Simulation summary

* Ca2CdZnSe4 (R3m, #160): MS-PBEl energy of formation -1.14 eV/atom